DFT results

We ran r2SCAN meta-GGA on hexagonal Sr₂AgGa₃ (space group P6̄m2, No. 187) and found that its calculated density is 5.257 g/cc, its mean nearest-neighbour (NN) spacing is 2.852 Å, its lattice constant a is 4.458 Å, its cell parameter along the c axis is 9.033 Å and its average Ag-site bond length (3 nearest neighbors) is 2.574 Å.
When Ca4Po3Te (space group Pm-3m) (+2.4% biaxial strain in the (001) plane) is calculated with r2SCAN meta-GGA, the calculated density is 5.318 g/cc, the mean nearest-neighbour (NN) spacing is 3.224 Å, the minimum distance from Ca to its nearest neighbors is 3.224 Å, the longest Ca–neighbour distance in the first coordination sphere is 3.328 Å and the strain perpendicular to the (001) plane is -0.783 %.
When monoclinic Ga₂AlN₂As (space group Cm, No. 8) is calculated with DFT (PBEsol), the calculated density is 5.292 g/cc, the mean nearest-neighbour (NN) spacing is 2.015 Å, the lattice constant a is 11.37 Å, the b lattice parameter is 3.395 Å, the cell parameter along the c axis is 4.804 Å and the interaxial angle β in the conventional cell is 114.2 °.
When orthorhombic Mg₃La₃Sc₃Cd₂In (space group Imm2, No. 44) is calculated with r2SCAN meta-GGA, the calculated density is 4.993 g/cc, the mean nearest-neighbour (NN) spacing is 3.252 Å, the lattice constant a is 5.326 Å, the b lattice parameter is 15.98 Å, the cell parameter along the c axis is 7.534 Å and the mean In–neighbor distance (8 nearest neighbors) is 3.270 Å.
We ran r2SCAN meta-GGA on rhombohedral Be₂Zn₃S₂Se₃ (space group R3m, No. 160) and found that its calculated density is 4.429 g/cc, its mean nearest-neighbour (NN) spacing is 2.266 Å, its lattice constant a is 3.787 Å, its cell parameter along the c axis is 46.65 Å and its average Be-site bond length (4 nearest neighbors) is 2.254 Å.
We ran DFT (PBEsol) on orthorhombic RbLi₂F₃ (space group Immm, No. 71) and found that its calculated density is 3.560 g/cc, its mean nearest-neighbour (NN) spacing is 2.067 Å, its lattice constant a is 3.840 Å, its b lattice parameter is 3.862 Å, its cell parameter along the c axis is 9.833 Å and its average Li-site bond length (5 nearest neighbors) is 1.984 Å.
We ran DFT (PBEsol) on monoclinic K₃EuBi₂S₆ (space group C2/m, No. 12) and found that its calculated density is 4.593 g/cc, its mean nearest-neighbour (NN) spacing is 2.905 Å, its lattice constant a is 7.099 Å, its b lattice parameter is 12.30 Å, its cell parameter along the c axis is 7.660 Å and its interaxial angle β in the conventional cell is 108.0 °.
Experiment gives InCuTe2 (chalcopyrite, I-42d) a density of 6.1 g/cm³. We ran r2SCAN meta-GGA on CuAu-type InCuTe₂ and found that its calculated density is 5.929 g/cc, its mean nearest-neighbour (NN) spacing is 2.648 Å, its lattice constant a is 4.415 Å, its cell parameter along the c axis is 6.230 Å and its average In-site bond length (10 nearest neighbors) is 3.775 Å.
We ran r2SCAN meta-GGA on ZrPtZn (space group Cmcm) and found that its calculated density is 11.20 g/cc, its mean nearest-neighbour (NN) spacing is 2.708 Å, its lattice constant a is 4.316 Å, its cell parameter along the c axis is 5.288 Å and its average Zr-site bond length (15 nearest neighbors) is 3.107 Å.
When orthorhombic BeHg₂Se₃ (space group Cmc2₁, No. 36) is calculated with HSE06 hybrid DFT, the calculated density is 7.328 g/cc, the mean nearest-neighbour (NN) spacing is 2.377 Å, the lattice constant a is 12.30 Å, the b lattice parameter is 7.120 Å, the cell parameter along the c axis is 6.699 Å and the ⟨dNN⟩ for Se is 2.236 Å.
We ran r2SCAN meta-GGA on orthorhombic MgBeC₄ (space group Cmmm, No. 65) and found that its calculated density is 1.986 g/cc, its mean nearest-neighbour (NN) spacing is 1.488 Å, its lattice constant a is 4.721 Å, its b lattice parameter is 5.663 Å, its cell parameter along the c axis is 5.087 Å and its average Be-site bond length (10 nearest neighbors) is 2.555 Å.
When tetragonal NbCu₃ (space group P4/mmm, No. 123) is calculated with r2SCAN meta-GGA, the calculated density is 8.944 g/cc, the mean nearest-neighbour (NN) spacing is 2.544 Å, the lattice constant a is 2.667 Å, the cell parameter along the c axis is 7.399 Å and the average Nb-site bond length (12 nearest neighbors) is 2.749 Å.